transition-state theory on ωB97M-V//r2SCAN+rVV10 gives the reaction O-[C3H9Si]* + HfCpCl3 → O-Hf(C5H5)Cl2* + [C3H9Si]Cl (HfCpCl3 = trichloro(cyclopentadienyl)hafnium) at a full inhibitor layer of (dimethylamino)trimethylsilane (bound by SiMe3(NMe2) + H* → SiC3H9* + C2H7N; 2.5 per nm²) on amorphous HfO2 surface with an OH density of 6.7 nm⁻² (1.19 nm² cell, gas at 10 Pa) (remark: not checked against measurements; one patch of a glass that a learned potential made; with estimated vibrations) a log10 of the surface reaction rate constant relative to the adsorbed state, k in s⁻¹, T = 250 °C of -10.0. optB88-vdW//r2SCAN+rVV10 predicts that the reaction Hf(NMe2)4 → C8H23HfN4* + H* (by C-H scission; Hf(NMe2)4 = tetrakis(dimethylamido)hafnium) at a full inhibitor layer of acetone (bound by acetone → C3H5O* + ½ H2; 4.7 per nm²) on clean (110) surface of tungsten (1.48 nm² cell) (remark: not checked against measurements; an unconfirmed saddle) has an ETS relative to the separated reactants of 1.03 eV, an energy barrier with respect to the adsorbed state of 1.98 eV and a transition-state energy difference between the inhibited and uninhibited surfaces (inhibited − uninhibited, each at its best site) of 3.95 eV. r2SCAN+rVV10 predicts that Mo(CO)6 adsorbed on a full inhibitor layer of thiophene (bound by thiophene → C4H3S* + ½ H2; 3.9 per nm²) on pristine TiN(100) (1.78 nm² cell) (remark: its electronic state is in doubt) has a d(O_ads–Ti_surf), shortest of 2.55 angstrom, a height of the precursor Mo atom above the topmost heavy atom of the undisturbed layer of 1.0 angstrom and a net QTAIM (Bader) charge of the adsorbed species of -0.09 e. transition-state theory on optB88-vdW//r2SCAN+rVV10 predicts that the reaction Ru(acac)3 → Ru(acac)2* + acac* (Ru(acac)3 = tris(acetylacetonato)ruthenium) at a full inhibitor layer of aniline (bound by aniline → C6H6N* + ½ H2; 1.9 per nm²), less one molecule per cell, on clean (0001) surface of ruthenium (1.57 nm² cell, gas at 10 Pa) (remark: not checked against measurements; its electronic state is in doubt; with estimated vibrations) has a log10(k_rev/s⁻¹) at 250 °C of 9.2.